Calculated properties

## orthorhombic Al2 Ga1 P1 Sb2 (Imm2), (100) face, 6.3 Å thick layer
hybrid DFT (HSE06) results
computed smallest valence-to-conduction band gap at the same k-point: 0.980 eV

## monoclinic Ag2 Cd1 Se1 Si1 Te3 (Cm)
hybrid DFT (HSE06) results
computed smallest valence-to-conduction band gap at the same k-point: 1.093 eV